First-principles data

Compound	Symmetry	Functional	Largest local d moment surviving at long times in the paramagnet [μB]	Maximum instantaneous local moment of a d shell [μB]	Quasiparticle mass enhancement
ZrVSe₂Te₂	P2/m	PBEsol+DMFT	1.343	2.203	2.367